{"compound": "ZnPd", "space_group": "#123", "system": "on the lattice of NiZn", "method": "PET-OMAD-S (machine-learned potential)", "Voigt–Reuss–Hill shear modulus [GPa]": 119.3, "VRH-averaged elastic modulus E [GPa]": 324.4, "single-crystal elastic constant C11 [GPa]": 592.2, "single-crystal elastic constant C12 [GPa]": 248.2, "single-crystal elastic constant C13 [GPa]": 346.7, "single-crystal elastic constant C33 [GPa]": 422.0}